We ran PBEsol on IrRhCoAl3 (space group Pmm2) and found that its electronic DOS in a window of about ±0.4 eV centered on the Fermi energy is 0.372 states/eV per atom, its maximum local spin moment is 0.000 Bohr magnetons and its spin polarisation of the electronic states near the Fermi level is 2.06 %.
When monoclinic ordered Zn₀.₅Hg₀.₅Se (space group Cm, monoclinic) is calculated with PBE0, the volume is 26.1 Å³/atom.
We ran BEEF-vdW on tetragonal In₄SnTe₅ (space group I4/mmm, tetragonal) (remark: doubtful: it includes the strain energy of another functional's geometry) and found that its enthalpy of formation is -0.27 eV atom⁻¹.
We ran PBEsol on orthorhombic ordered ScP₀.₂₅As₀.₂₅Sb₀.₅ (space group Imma, orthorhombic) and found that its volume is 21.7 Å³/atom.
When tetragonal ordered Ba₂SrAl₀.₅Ga₀.₅O (space group I4/mmm, tetragonal) is calculated with HISS, the volume is 30.7 Å³/atom.
We ran revTPSS on hexagonal MgAlB₄ (space group P6/mmm, hexagonal) and found that its electronic DOS in a window of about ±0.4 eV centered on the Fermi energy is 0.120 states/eV per atom.
We ran HISS on a (0001)-oriented surface of hexagonal Pd₃In (space group P6₃/mmc, hexagonal) (t_film = 6.8 Å) (remark: doubtful: it includes the strain energy of another functional's geometry) and found that its γ_surf is 1.25 J/m^2.
When hexagonal Y₂NbIr₃ (space group P6₃/mmc, hexagonal) is calculated with TM, the electronic DOS in a window of about ±0.4 eV centered on the Fermi energy is 0.676 states/eV per atom.
We ran HSE06 on a (10-10) film of LiLaAg2P2 (about 15 Å thick (on the ordered crystal's own axes), with Cu for the outermost Ag) and found that its calculated energy band gap is 0.56 eV.
When the (010) surface of LiMgInO3 (space group Imm2) (4.3 Å film) is calculated with SCAN, the electron affinity is 3.03 eV.
When As substituting for S (next to 1 Cu and 3 Ti) in Cu2CoTi3S8 (space group R-3m) (1 in 16) is calculated with PBEsol, the substitution energy E_sub is 1.84 eV.
We ran DD-r²SCANH on tetragonal NaBTiO₄ (space group I4̄, tetragonal) and found that its calculated largest Eg near the Fermi energy is 7.841 eV and its calculated energy separation between the highest filled and lowest empty states is 7.841 eV.